cubic GaAs (space group F-43m), Te on As's site at the As core of the 90° Shockley partial, Burgers vector 1/6⟨112⟩, line along ⟨110⟩, glide plane (111), core structure: glide set, with the double-period reconstruction, one defect per 16.0 Å of line
functional: r²SCAN
d_NN(Te) at the dislocation core, q = -1: 2.61 Å
Loewdin partial charge of the tellurium atom at the dislocation core, for overall defect charge -1: 0.20 e
separation between the most favourable binding site and the centre of the dislocation core in charge state -1: 2.6 Å
percentage excess in Voronoi volume, in the pristine core, at its preferred site in charge state -1: 5.5 %